HSE06 predicts that the oxygen-hydrogen pair (O_As–H_i) in ZB GaAs (in its lowest form at each charge) (remark: it may have changed its form) has an ε(+2/0) − E_VBM at -2% (001) biaxial strain, lowest-energy orientation of 0.250 eV.

HSE06 predicts that N on P's site next to a vacancy of P in zinc-blende GaP (F-43m) (in its lowest form at each charge) (remark: a charge isn't stable at this strain; not checked against measurements) has an ε(+3/+1) − E_VBM at -2% (001) biaxial strain, lowest-energy orientation of -0.056 eV.